First-principles data

Q: What does RPBE give for Ru occupying Mo sites at the coincidence-lattice interface of tetragonal MoSi2(110) against Ti-terminated TiN(111) (1 solute per 0.71 nm², 4:9 surface unit cell match, twist angle 0.1°, TiN strain 0.9% and 0.6%) (remark: the same calculation in r2SCAN missed its lab check; an idealized interface, with no sites tried inside the TiN; the conductor would break within itself first)?
A: The Δ(2γ_int) per solute atom in the Rice-Wang model, solute on the MoSi2 fracture surface (negative = embrittling) is -0.72 eV.